DFT results

Crystal	Space group	System	Theory	Remark	Result
α-cristobalite SiO2(101) with 4.9 single silanols per nm²	-	band of the Mo-O stretch of O bonded to Mo (the lower in wavenumber of 2 such; one mode per cell) at the reacting site after the step O-SiMe3* + MoO2Cl2 → O-MoO2Cl* + SiMe3Cl (earlier: SiMe3(NMe2) binds at O-H and loses NMe2 as HNMe2), 1.6 nm² cell	rev-vdW-DF2	the product may have lower forms	average length of the stretching bonds 1.708 Å
reactant complex of the gas-phase ligand exchange RhCl3 + Al(N(CH3)2)3 → Rh(N(CH3)2)Cl2 + Al(N(CH3)2)2Cl	-	S = 0	ωB97X-D3(BJ)	-	Rh–Cl separation for the bond that undergoes scission in the reaction 2.26 Å; rhodium-chlorine bond order from Mayer analysis for the bond that the reaction breaks 0.94; Al–N separation for the bond that undergoes scission in the reaction 1.81 Å; aluminum-nitrogen bond order from Mayer analysis for the bond that the reaction breaks 1.06; separation of the rhodium and nitrogen atoms between which the reaction forms a bond 2.37 Å; Rh-N MBO (bond formed on reaction) 0.25
gas-phase abstraction MoH2(EtCp)2 + OH → MoH2(cyclo[C(CHCH3)CHCHCHCH])(EtCp) + H2O	-	-	ωB97M-V//ωB97X-D3(BJ)	this method missed its lab check on activation energies	ΔH‡ (298 K, doublet path, vs. separated reactants) -39.1 kJ/mol
Mo(211) + 12.4 S/nm² (adsorbed on the bare surface)	-	reaction H2S(g) → S(surface) + H2(g), surface unit cell of 0.97 nm²	RPBE//r2SCAN+rVV10	r2SCAN+rVV10 missed its lab check; a rebuilt layer, which a real surface needn't reach; r2SCAN+rVV10's magnetism here may be an artefact	average ΔE of reaction over the coverage range from zero to the present coverage -1.50 eV
Al<sub>7</sub>BN<sub>8</sub>	Cm	Ce dopant on an Al site, ordered-alloy cell, site 4b, N coordination number 4, mean interatomic distance to these N atoms 1.90 Å	HSE06	a charge may not be stable; not checked against measurements	most positive stable charge state 2 e
4H-SiC(0001) that is otherwise covered with H	-	reaction H2O(g) → OH* + H* (dissociative adsorption) at two neighbouring top atoms (bare Si and bare Si), surface cell area 0.98 nm²	ωB97M-V//r2SCAN+rVV10	not checked against measurements; its electronic state is in doubt	E<sub>rxn</sub> (product vs. separated reactants) -4.59 eV
baddeleyite (zirconium dioxide)	-	interstitial O, net magnetization 0 μB (q = +2), 1 μB (q = +1)	HISS	one charge is never the lowest (negative U); this method missed its lab check	E(+/2+) - E<sub>VBM</sub> 1.55 eV; E<sub>CBM</sub> - E(+/2+) 4.59 eV
In–P bond cleavage in In(OH)<sub>2</sub>(H<sub>2</sub>O)-PH<sub>2</sub> (a cluster model of InP) by HCl in aqueous solution	-	3 more waters included explicitly, 1 mol dm⁻³ etchant with its components already associated, metal first takes up the new ligand	ωB97M-V/SMD//B3LYP-D4	this method missed its lab check; includes the metal's uptake of water; the metal may hold too few waters	electronic energy of the first TS for In–O cleavage with In–Cl formation, relative to separated reactants -104.0 kJ/mol
the aqueous cleavage of the Si-O bond of SiF3-OSiH3 (a cluster model of SiO2) by acid hydrolysis with H3O⁺	-	1 further explicit water, etchant at 1 mol/L, associative path	LC-ωPBE-D3(BJ)/SMD//B3LYP-D4	this method missed its lab check; a structure keeps a stray imaginary mode; with so few waters the separated reactants lie too high, so the etchant seems too reactive	Gibbs energy ΔG of the 2nd intermediate (addition complex) relative to the infinitely separated reactants at 25 °C 80.0 kJ/mol
nickel disilicide	Fm-3m	CaF2-type, under uniaxial tensile stress along [111]	r²SCAN	this method missed its lab check; in r2SCAN an instability sets in before the peak	ideal strength in tension (first peak of the true stress vs. strain curve) 26.9 GPa; ideal strength normalized by Young's modulus 0.106
antipolar orthorhombic (Pbca) ZrO2 with La on 6.25% of the cation sites, Sc on 6.25% of the cation sites and compensating vacancies on 3.12% of the O sites	-	stress-free, one quasi-random Zr28La2Sc2O62 cell	r2SCAN+rVV10	-	effective coordination number of oxygen 3.3; average bond distance of O to its bonded neighbors 2.147 Å
non-crystalline InGaZnO<sub>4</sub>	-	In atom (with a share of the trapped electrons; neighbours O at 2.14, 2.18 and 2.33 Å; nearest metal Zn at 2.70 Å; 1.86 Å from the defect) at an O vacancy holding one H (charge -1; as H on metal; the missing O was bonded to 1 In, 1 Ga and 1 Zn; nearest metals Zn at 1.7 Å, In at 1.9 Å, Ga at 2.3 Å, Ga at 2.6 Å and Ga at 3.1 Å)	LAK on r2SCAN geometries	such values missed their lab check, which had only other elements; a learned potential made the glass; it may ionize in a larger cell; metals trap two of the electrons, and in HSE06 such forms are almost never as stable as charge +1	¹¹⁵In NQCC (C_Q) -361 MHz; quadrupolar asymmetry parameter η<sub>Q</sub> 0.67
(2×1)-reconstructed Si<sub>0.5</sub>Ge<sub>0.5</sub>(100) surface with every dimer atom capped by a single H	-	recoil ejection of Si from the surface, kick along the outward normal to the Si atom, which has 3 Si-Ge and 1 Si-Si bonds to the surface and lies 2.69 Å below the highest atom, 1.22 nm² cell at 0 K	r2SCAN molecular dynamics	not checked against measurements; it probably has to squeeze past another atom	E<sub>th</sub> for recoil ejection 11.3 eV; E<sub>th</sub>(recoil)/E<sub>removal</sub>(frozen atoms) 1.33
GaAs(110) slab with 0.7 HCl per nm² adsorbed on its originally bare surface	-	surface unit cell of 1.35 nm²	r2SCAN+rVV10	from a provisional projection	arithmetic mean of the Cl-Ga ICOHP over added Cl atoms bonded to 1 Ga -6.38 eV; mean BO(Cl–Ga) by ICOBI, added Cl bonded to 1 Ga 0.86
surface reaction SiH<sub>4</sub>* → SiH<sub>3</sub>* + H* on the (110) face of CsCl-type RuSi with mixed Ru–Si termination and 16.5 preadsorbed Ru per nm²	-	0.97 nm² surface supercell	harmonic transition-state theory on r2SCAN+rVV10//rev-vdW-DF2	the same calculation in rev-vdW-DF2 missed its lab check on clean surfaces' barriers; the program warned about an electronic state; may include the slab's own magnetism; no saddle, as the path falls straight to the products; may be too fast, as any rise to the separated fragments isn't counted; a reactant or product has no intact minimum; further bonds break past the saddle	log10 k<sub>b</sub> (s⁻¹ per site, unit coverages) at 300 °C 10.7
F diffusion along the coincidence interface of Cu(111) with N-terminated TiN(111)	-	matched at 4:3 surface cells, rotated by 30°, TiN strained by -2.4% and -2.4%	PBEsol	the same calculation in r2SCAN missed its lab check; an idealized interface	migration energy of the substitutional fluorine–copper vacancy complex along [-101] 0.66 eV; migration energy of the substitutional fluorine–copper vacancy complex along [1-21] 0.66 eV